- O interstitial at the Si-terminated NiSi$_{2}$(111)–N-terminated TiN(111) coincidence interphase boundary, most stable site, solute coverage 1 atom per 0.88 nm², 7:12 coincidence cell, 10.9° rotation, TiN strained -2.8% and -2.8%: DFT-r2SCAN (remark: an idealized interface, with no sites tried inside the TiN) distance from the O solute to the nearest Si atom 1.68 Å, O solute Voronoi volume 11.3 Å^3